Pt2Pd3Cu (space group P4/mmm) by GGA-PBEsol (remark: without LO-TO splitting) -> highest optical phonon frequency at Γ 237 cm-1
Hf2CrN3 (space group Immm) by MACE-MPA-0 (machine-learned potential) (remark: without LO-TO splitting) -> highest optical phonon frequency at Γ 511 cm-1
KVCl6 (space group F-43m) by GGA-PBEsol (remark: without LO-TO splitting) -> highest optical phonon frequency at Γ 345 cm-1
ZrIrCuAl (space group F-43m) by PET-OMat-S (machine-learned potential) (remark: without LO-TO splitting) -> highest optical phonon frequency at Γ 253 cm-1
Ag4SnSb (space group P4/mmm) by PET-OMAD-S (machine-learned potential) (remark: without LO-TO splitting) -> highest optical phonon frequency at Γ 147 cm-1
SrCuMnSe3 (space group P21/m) by r²SCAN (remark: without LO-TO splitting) -> highest optical phonon frequency at Γ 219 cm-1
NiCuSn6 (space group R-3) by GGA-PBEsol (remark: without LO-TO splitting) -> highest optical phonon frequency at Γ 235 cm-1
Ra2YMoO6 (space group Fm-3m) by GGA-PBEsol (remark: without LO-TO splitting) -> highest optical phonon frequency at Γ 751 cm-1